amorphous Si3N4, surface groups: 4.3 NH2/nm² + 4.3 NH/nm², reaction N-H* + HfCl4 → N-HfCl3* + HCl at a full inhibitor layer of (3-aminopropyl)triethoxysilane (bound by APTES → SiC9H22NO3* + H*; 1.7 per nm²), 1.16 nm² cell | r2SCAN+rVV10 (remark: not checked against measurements; its edge-sharing tetrahedra may be unusually reactive; one patch of a glass that a learned potential made; other bonds change too; the reference layer relaxed to a lower form; the slab has a lower form) | final-state energy with products adsorbed, relative to reactants at infinite separation: -0.90 eV | ΔE, separated reactants → separated products: -0.06 eV
amorphous MoO3 with 4.1 OH per nm² (a model of molybdenum's native oxide), reaction Ru(EtCp)2 → C14H17Ru* + H* (by C-H scission; Ru(EtCp)2 = bis(ethylcyclopentadienyl)ruthenium) at a full inhibitor layer of aniline (bound by aniline + OH* → C6H6N* + H2O; 2.7 per nm²), 1.46 nm² cell | optB88-vdW//r2SCAN+rVV10 (remark: not checked against measurements; one patch of a glass that a learned potential made) | final-state energy with products adsorbed, relative to reactants at infinite separation: -0.71 eV
bare copper(111), reaction Hf(MeCp)2Me2 → Hf(MeCp)Me2* + MeCp* (Hf(MeCp)2Me2 = dimethylbis(methylcyclopentadienyl)hafnium), 1.48 nm² cell | rev-vdW-DF2//r2SCAN+rVV10 (remark: not checked against measurements) | annealed-surface reaction energy, separated reactants to adsorbed products: -0.66 eV
bare NiAl(110) surface, reaction HfCp(NMe2)3 → Hf(C5H5)(NMe2)2* + NMe2* (HfCp(NMe2)3 = (cyclopentadienyl)tris(dimethylamido)hafnium), 0.92 nm² cell | rev-vdW-DF2//r2SCAN+rVV10 (remark: not checked against measurements) | final-state energy with products adsorbed, relative to reactants at infinite separation: -0.88 eV
bare cobalt(0001), reaction Ru(PhEt)(Et-chd) → Ru(Et-chd)* + PhEt* (Ru(PhEt)(Et-chd) = (1-ethyl-1,4-cyclohexadiene)(ethylbenzene)ruthenium), 1.47 nm² cell | optB88-vdW//r2SCAN+rVV10 (remark: not checked against measurements) | final-state energy with products adsorbed, relative to reactants at infinite separation: -2.52 eV
a-SiO2 (4.1 OH/nm²), reaction [C8H17O3P]H* + Hf(NMe2)4 → [C8H17O3P]Hf(NMe2)3* + HNMe2 (Hf(NMe2)4 = tetrakis(dimethylamido)hafnium) at a full inhibitor layer of octylphosphonic acid (bound by OctPO3H2 + OH* → PC8H18O3* + H2O; 4.1 per nm²), 1.45 nm² cell | r2SCAN+rVV10 (remark: not checked against measurements; a product has no bond to the surface, and might desorb; one patch of a glass that a learned potential made; other bonds change too; the slab has a lower form) | ΔE, separated reactants → separated products: -0.53 eV
W(110), with half a layer of O in threefold hollows (2×1), reaction RuCp2 → C10H9Ru* + H* (by C-H scission, on the surface's metal atoms; RuCp2 = bis(cyclopentadienyl)ruthenium), 1.13 nm² cell | optB88-vdW//r2SCAN+rVV10 (remark: not checked against measurements) | final-state energy with products adsorbed, relative to reactants at infinite separation: -0.87 eV
wurtzite CoO(0001) with 5.7 bridging OH per nm² (a model of cobalt's native oxide), carrying the product of Ru(dmbd)(CO)3 → Ru(dmbd)(CO)2* + CO, reaction Ru(dmbd)(CO)2* + H2 → Ru(dmbd)(CO)2(H2) (which leaves the surface), 1.40 nm² cell | optB88-vdW//r2SCAN+rVV10 (remark: not checked against measurements; other bonds change too; this method nearly closes the oxide's gap) | final-state energy with products adsorbed, relative to reactants at infinite separation: 0.36 eV | ΔE, separated reactants → separated products: 1.60 eV | energy required to desorb the gaseous product: 1.24 eV
a-Ta2O5 (4.7 OH/nm²) bearing O-Mo(PhEt)(PhEt·H)* formed by O-H* + Mo(PhEt)2 → O-Mo(PhEt)(PhEt·H)*, reaction Mo(PhEt)(PhEt·H)* + H2 → MoH(PhEt)* + PhEt·H2, 1.27 nm² cell | rev-vdW-DF2//r2SCAN+rVV10 (remark: not checked against measurements; one patch of a glass that a learned potential made; the precursor's own reaction is doubtful; the reference surface isn't in its lowest form; the slab has a lower form; the surface rearranged as it relaxed) | final-state energy with products adsorbed, relative to reactants at infinite separation: 0.18 eV | ΔE, separated reactants → separated products: 0.21 eV | energy required to desorb the gaseous product: 0.03 eV
F-terminated TiN(111) (a full F monolayer on the sites of the next N layer), reaction F* + MoO2Cl2 → MoO2FCl2* (bound by one of its O in the place of that F), 0.93 nm² cell | r2SCAN+rVV10 (remark: not checked against measurements; other bonds change too) | final-state energy with products adsorbed, relative to reactants at infinite separation: -1.55 eV
a-HfO2 (6.7 OH/nm²), reaction O-H* + Y(MeCp)3 → O-Y(MeCp)2* + MeCpH (Y(MeCp)3 = tris(methylcyclopentadienyl)yttrium) at a full inhibitor layer of butanethiol (bound by BuSH + OH* → C4H9S* + H2O; 3.3 per nm²), 1.19 nm² cell | optB88-vdW//r2SCAN+rVV10 (remark: not checked against measurements; a spectator ligand has slipped on or left its metal; a surface atom is drawn up, over an unknown barrier; one patch of a glass that a learned potential made) | final-state energy with products adsorbed, relative to reactants at infinite separation: 0.28 eV
amorphous WO3 with 4.1 OH per nm² (a model of tungsten's native oxide), reaction C6H11* + H2 → C6H12 + H* at a full inhibitor layer of 3-hexyne (bound by hexyne + H* → C6H11*; 2.7 per nm²), 1.46 nm² cell | ωB97M-V//r2SCAN+rVV10 (remark: r2SCAN+rVV10 missed its lab check on layers' densities and losses; one patch of a glass that a learned potential made) | final-state energy with products adsorbed, relative to reactants at infinite separation: -0.45 eV | ΔE, separated reactants → separated products: -0.26 eV | energy required to desorb the gaseous product: 0.19 eV